DFT results

tetragonal FeCoSn4 (space group I422, tetragonal) by HSE06 -> calculated electronic band gap 0.00 eV
trigonal Ti2Zr3WC3 (space group P3m1, trigonal) by HSE06 -> calculated electronic band gap 0.00 eV
tetragonal Hf2Pd3Ag (space group P4mm, tetragonal), [001] axis strained uniaxially by +0.5% by HSE06 -> calculated electronic band gap 0.00 eV
cubic TaIrSi (space group F-43m, cubic) by PET-OMat-S (machine-learned potential) -> frequency of the lowest Γ-point optical mode (negative values denote imaginary frequencies) 193.6 cm⁻¹, average lattice thermal conductivity at 300 K 35.24 W/m·K, orientation-averaged phonon thermal conductivity at 300 K for isotopically pure material 35.73 W/m·K
tetragonal MnGaGe (space group P4/nmm, tetragonal), (100) biaxial strain, ε = -2.4% by PET-OMat-S (machine-learned potential) -> frequency of the lowest Γ-point optical mode (negative values denote imaginary frequencies) 78.62 cm⁻¹
orthorhombic Si7C (space group Pmm2, orthorhombic), [010] axis strained uniaxially by +1.2% by Tersoff (force field) -> strain energy 1.262 meV per atom, axial stress under uniaxial loading (tensile positive) 1.990 GPa
LuGeNO2 (space group Imma) by r²SCAN (remark: without LO-TO splitting) -> top zone-centre optical mode 786 cm⁻¹
Nb2VAu (space group P4/mmm) by PBEsol -> V/N 16.3 A^3/atom
rhombohedral Ta2Fe3Mn (space group R-3m, rhombohedral) by PBEsol (remark: doubtful) -> net magnetization 0.15 μB/atom
orthorhombic Ni5Si (space group Cmmm, orthorhombic) by PBEsol+SOC -> net magnetization 0.04 μB/atom
ilmenite-type calcium metaplumbate by LDA (remark: without LO-TO splitting) -> top zone-centre optical mode 557 cm⁻¹
tetragonal Li2CaTiO4 (space group I-42m, tetragonal) by r2SCAN+SOC -> average electron effective mass 6.91 m_e